La2PtSi3 (No. 191) was studied in DFT-r2SCAN, where its compression modulus equals 103 GPa.
AgP2 (P21/c) was studied in DFT-r2SCAN, where its compression modulus equals 72 GPa.
Within r2SCAN+rVV10, Mg5SeS4 (No. 139) is found to have a compression modulus of 78 GPa.
Within DFT-r2SCAN, ZrAl2Ge (No. 139) is found to have a compression modulus of 114 GPa.
Within r2SCAN+rVV10, CdZn3Se4 (No. 215) is found to have a compression modulus of 64 GPa.
L10 FePd was studied in DFT-r2SCAN, where its compression modulus equals 179 GPa.
Within r2SCAN+U, Ba2VO4 (No. 14) is found to have a compression modulus of 69 GPa.
Within DFT-r2SCAN, AlOF (No. 62) is found to have a compression modulus of 104 GPa.